Calculated properties

Crystal, Symmetry, Case, Theory, Remark, Result, measured
NSe2, P1, -, r2SCAN+rVV10, without LO-TO splitting, highest optical phonon frequency at Γ 2392 cm-1, -
MgGeF6, R-3, -, r²SCAN, -, magnesium phonon band centre 338 cm-1; germanium phonon band centre 321 cm-1; fluorine phonon band centre 343 cm-1, -
Ba(AsF6)F, P-1, -, r²SCAN, -, highest polar LO phonon frequency 742 cm-1, -
CeOsSi, P4/nmm, -, r²SCAN, -, ω_max 367 cm-1; mean vibrational frequency 188 cm-1; Debye characteristic temperature from the first moment of the phonon spectrum 360 K; max. phononic bandgap width 141 cm-1; ZPE 34.9 meV per atom; constant-volume specific heat capacity at 298 K 0.191 J/(g K), -
norsethite BaMg(CO3)2, R-3m, holes in the valence band, r2SCAN + SOC, -, thermopower S with 1e+18 carriers/cm³ at 300 K 605 uV/K; thermopower S with 1e+19 carriers/cm³ at 300 K 407 uV/K; thermopower S with 1e+20 carriers/cm³ at 300 K 217 uV/K; thermopower S with 1e+21 carriers/cm³ at 300 K 66 uV/K, -
Cs3(B12H12)Br, R-3m, -, r²SCAN, -, mean on-site force constant Φii of Cs 23 N/m; mean on-site force constant Φii of B 442 N/m; mean on-site force constant Φii of H 150 N/m; mean on-site force constant Φii of Br 26 N/m, -
Mn2Au5, C2/m, -, GGA-PBEsol, -, ρ(300 K) 11 uOhm cm, -
Cs2Te5, Cmcm, -, r2SCAN+rVV10, -, cesium phonon band centre 55 cm-1; tellurium phonon band centre 84 cm-1, -
SrBi2Ta2O9, Cmc21, -, r2SCAN+rVV10 and r2SCAN, -, elastic constant C11 104 GPa; elastic constant C12 1.2 GPa; elastic constant C13 11.7 GPa; elastic constant C22 177 GPa; elastic constant C23 73.4 GPa; elastic constant C33 173 GPa, -
Mn2PtSe6, C2/m, -, r2SCAN+rVV10, -, F_vib(50 K) 30 meV per atom; F_vib(100 K) 27 meV per atom; F_vib(200 K) 7 meV per atom; F_vib(298 K) -23 meV per atom; F_vib(600 K) -158 meV per atom; F_vib(1000 K) -396 meV per atom, -
Ba4MgSi2N6, Fddd, -, r²SCAN, -, √⟨u_a²⟩ of Si at 298 K 0.071 Å; root-mean-square displacement of silicon atoms along b at 298 K 0.081 Å; Si c-axis RMS displacement at 298 K 0.076 Å; √⟨u_a²⟩ of N at 298 K 0.085 Å; root-mean-square displacement of nitrogen atoms along b at 298 K 0.115 Å; N c-axis RMS displacement at 298 K 0.109 Å, -
GeTe, Pmmn, -, HSE, -, high-frequency relative permittivity 47.4; refractive index 6.88; birefringence 1.899; normal-incidence reflectance below the band gap 0.557; clamped-ion polarisability 12.0 Å³ per formula unit, "GeTe (R3m): electronic permittivity = 36 (295 K), refractive index = 6 (polycrystal, 298 K, zero-frequency limit, electronic part only)"